InAlPAs (space group P1), neutral phosphorus vacancy (next to 3 Al and 1 In), 32-atom cell, chemical potentials of the pure elements
functional: SevenNet-0 (machine-learned potential)
formation energy E_f: 2.99 eV

MnFeS₃ (manganese iron sulfide) (space group P2₁/m)
functional: r2SCAN
remark: doubtful
formation energy from the elements: -0.64 eV atom⁻¹